First-principles data

Q: What does HSE give for Mg on Zr's site in monoclinic ZrO2 [P21/c] (charge -1, spin 1/2, about C1 symmetry, nucleus: Zr with 7 O at 2.05 to 2.25 Å, 2.25 Å from the atom with the most spin) (remark: this charge is never the stable one; the isotropic part is numerically unsure by about 3 MHz; the isotropic part lacks core polarization)?
A: The ⁹¹Zr Fermi contact term A_iso is 9.64 MHz.